Formula, Symmetry, System, Functional, Result
rhombohedral PdAu2In3, R3m, at 8 GPa, PBEsol, D(E) averaged from about 0.2 eV below to about 0.2 eV above EF 0.365 states/eV per atom
Sn2S3Se, P-3m1, -, r2SCAN+rVV10, computed E_gap 0.0 eV
SnPbGe2Se4, Pm, "+2.25% biaxial strain in the (001) plane, other dimensions held", rVV10, ⟨dNN⟩ 2.732 Å; smallest first-neighbour distance of selenium 2.586 Å; longest Se–X distance (X = first-shell neighbor) 3.544 Å
monoclinic Zn6MoWN8, Pm, +1.5% (010) biaxial strain, r2SCAN, computed smallest direct gap 2.774 eV